{"formula": "ordered Cu₂Te₀.₅Se₂.₅", "sg": "Pmmn", "case": "neutral Se vacancy (next to 4 Cu), periodic cell with 40 atoms", "xc": "r2SCAN", "mean outward NN displacement Δr around the defect [Å]": 0.253, "max. displacement of host atoms [Å]": 0.650}
{"formula": "Sc₄Rh₃Cu", "sg": "P4/mmm", "case": "neutral Cu vacancy, periodic cell with 32 atoms", "xc": "r2SCAN", "mean outward NN displacement Δr around the defect [Å]": -0.014, "max. displacement of host atoms [Å]": 0.051}
{"formula": "YPd₄Sb₂", "sg": "P4₂/mnm", "case": "neutral Pd vacancy, periodic cell with 28 atoms", "xc": "r2SCAN", "mean outward NN displacement Δr around the defect [Å]": -0.069, "max. displacement of host atoms [Å]": 0.168}
{"formula": "CaY2SnN", "sg": "P4/mmm", "case": "neutral Y-on-Ca antisite, 30-atom cell", "xc": "r2SCAN", "mean outward NN displacement Δr around the defect [Å]": -0.038, "max. displacement of host atoms [Å]": 0.039}
{"formula": "KAlSiO₄", "sg": "I-4", "case": "neutral Si antisite on the Al site, periodic cell with 28 atoms", "xc": "r2SCAN", "mean outward NN displacement Δr around the defect [Å]": -0.123, "max. displacement of host atoms [Å]": 0.189}
{"formula": "TaMoIr2Co4", "sg": "Amm2", "case": "neutral Ir vacancy, 32-atom cell", "xc": "r2SCAN", "mean outward NN displacement Δr around the defect [Å]": -0.044, "max. displacement of host atoms [Å]": 0.096}
{"formula": "K₃Ta₂FeO₉", "sg": "P-3m1", "case": "neutral K vacancy (site 2 of 2), periodic cell with 30 atoms", "xc": "r2SCAN", "mean outward NN displacement Δr around the defect [Å]": 0.003, "max. displacement of host atoms [Å]": 0.111}
{"formula": "SrY2Ni4Ga2", "sg": "C2/m", "case": "neutral Ni vacancy (9-fold site), 27-atom cell", "xc": "r2SCAN", "mean outward NN displacement Δr around the defect [Å]": 0.045, "max. displacement of host atoms [Å]": 0.139}
{"formula": "InCoSb", "sg": "F-43m", "case": "neutral In antisite on the Co site, periodic cell with 24 atoms", "xc": "r2SCAN", "mean outward NN displacement Δr around the defect [Å]": 0.208, "max. displacement of host atoms [Å]": 0.225}
{"formula": "LaRhPF", "sg": "P4/nmm", "case": "neutral F vacancy, 32-atom cell", "xc": "r2SCAN", "mean outward NN displacement Δr around the defect [Å]": 0.008, "max. displacement of host atoms [Å]": 0.090}
{"formula": "NaAgF₂", "sg": "P6₃/mmc", "case": "neutral F vacancy, periodic cell with 32 atoms", "xc": "PBEsol", "mean outward NN displacement Δr around the defect [Å]": -0.075, "max. displacement of host atoms [Å]": 0.237}
{"formula": "ZrTi2Sn2S10", "sg": "P3m1", "case": "neutral Zr-on-Ti antisite (site 2 of 2), 45-atom cell", "xc": "r²SCAN+D3(BJ)", "mean outward NN displacement Δr around the defect [Å]": 0.099, "max. displacement of host atoms [Å]": 0.099}